Computed values

Within HSE06 hybrid DFT, Mn on Si's site in diamond cubic Si [Fd-3m] (in its lowest form at each charge) is found to have an isotropic elastic dipole in charge state -2 with the Fermi level at the VBM (positive for lattice expansion) of 4.3 eV. Within r2SCAN meta-GGA, germanium at the ruthenium position in B2 RuAl (remark: not checked against measurements) is found to have a triply degenerate eigenvalue of the elastic dipole tensor (> 0 for dilatation of the crystal) of 4.5 eV. Within HSE06 hybrid DFT, manganese at the magnesium position in B1 MgO (in its lowest form at each charge) (remark: the supercell may bias an open shell's anisotropy; not checked against measurements) is found to have an isotropic elastic dipole in charge state +2 with the Fermi level at the VBM (positive for lattice expansion) of 0.4 eV.